compound  space group  system  functional  remark  result  expt.
Pd5Ag  P4/mmm, tetragonal  (101) surface plane, 10.7 Å slab  MS1  -  density of states within about 0.2 eV of the Fermi level 1.460 states/eV per atom  -
BaPdSn  P213  neutral Sn interstitial, 24-atom cell  r²SCAN  -  largest shift of a host atom 2.479 Å  -
MnAlF5  Cmcm, orthorhombic  point defect Si_Al, sublattice concentration 1/6  PBEsol+DMFT  -  largest lasting moment of a d shell in the paramagnet 4.934 μB; largest instantaneous moment of a d shell 4.941 μB  -
Tl2Pb2Se3  C2/m  -  HSE  -  calculated smallest direct gap 1.206 eV  -
α-Cr  -  (311) surface plane, 6.4 Å slab  r²SCAN  -  work function 4.2 eV  Cr (Im-3m): work function 4.6 eV (clean surface)
La2Pt4Al3Sn  P-4m2, tetragonal  point defect V_Pt^{0} (site 1 of 3), relative to the pure elements, supercell of 30 atoms  LAK  doubtful: it includes the strain energy of another functional's geometry  defect formation energy 2.2 eV  -
CuSiO3  Pmma  Cr substituting for Cu, 1 in 6  rVV10  not the ground state  net spin moment of the cell 7 μB; largest spin moment on one atom 2.460 μB  -
ordered Ba0.75Sr0.25Mg  P4/mmm, tetragonal  point defect V_Mg^{0} (14-fold site), periodic cell with 32 atoms  HSE  -  density of states within about 0.4 eV of the Fermi level 0.856 states/eV per atom  -
Ag2La4HgSn  Pmmm, orthorhombic  -  r²SCAN  -  density 7.792 g/cm³; mean distance to the nearest neighbour 3.338 Å; lattice constant a 3.825 Å; lattice constant b 7.723 Å; lattice constant c 7.867 Å; mean distance from Ag to its 14 nearest neighbours 3.558 Å  -
Co5Si3  P63/mcm  neutral Co vacancy (15-fold site), 32-atom cell, Co-rich  AM05  doubtful: it includes the strain energy of another functional's geometry  defect formation energy 1.0 eV  -
SrZrPdTe3  P2_1/m, monoclinic  (010) surface plane, 6.2 Å slab  r²SCAN  -  surface energy 0.7 J/m2  -
Si5C3  P3m1  (11-20) surface, 7.9 Å film  HSE  doubtful: it includes the strain energy of another functional's geometry  surface energy 1.5 J/m2  -